Compound; Space group; System; Method; Result
tetragonal molybdenum disilicide; I4/mmm; cleavage along a (001) plane doped with Cu at Mo sites, C11b structure with 2.44 Cu atoms per nm² (equivalently 1 per 4 2D primitive cells), neutral cell, separation between planes 1.33 Å apart, both cleavage faces terminated by Si; DFT (r2SCAN); "tensile stress across the cleavage plane when rigidly opened by 0.25 Å 24.7 GPa; tensile stress across the cleavage plane when rigidly opened by 0.45 Å 30.5 GPa; tensile stress across the cleavage plane when rigidly opened by 0.53 Å 30.9 GPa; tensile stress across the cleavage plane when rigidly opened by 0.65 Å 30.2 GPa; tensile stress across the cleavage plane when rigidly opened by 0.9 Å 26.0 GPa; tensile stress across the cleavage plane when rigidly opened by 1.4 Å 14.2 GPa"
cubic copper; Fm-3m; cleavage along a (111) plane doped with S at Cu sites, 9.04 S atoms/nm² (1 per 2 primitive surface cells), charge-neutral supercell, cleaved between atomic layers 2.06 Å apart; DFT (r2SCAN); "tensile stress across the cleavage plane when rigidly opened by 0.25 Å 8.44 GPa; tensile stress across the cleavage plane when rigidly opened by 0.39 Å 9.14 GPa; tensile stress across the cleavage plane when rigidly opened by 0.45 Å 9.10 GPa; tensile stress across the cleavage plane when rigidly opened by 0.65 Å 8.20 GPa; tensile stress across the cleavage plane when rigidly opened by 0.9 Å 6.72 GPa; tensile stress across the cleavage plane when rigidly opened by 1.4 Å 4.12 GPa"